1. O2 as a molecular interstitial in an amorphous InGaZnO4 matrix, charge -2, as a peroxide ion, with O bonded to In at 2.24 Å, In at 2.29 Å, and O bonded to Ga at 1.92 Å, In at 2.23 Å: r²SCAN (remark: a learned potential made the glass) O-O bond length 1.491 Å, highest harmonic wavenumber of the defect's atoms, with the host held 843 cm-1, mean Bader charge of that O -0.70 e
2. interstitial O in amorphous In-Zn oxide (In:Zn = 1:5), charge 0, as a peroxide ion, with O bonded to Zn at 2.05 Å, In at 2.39 Å, and O bonded to Zn at 2.03 Å, Zn at 2.22 Å: r²SCAN (remark: a learned potential made the glass) O-O bond length 1.505 Å, highest harmonic wavenumber of the defect's atoms, with the host held 826 cm-1, mean Bader charge of that O -0.73 e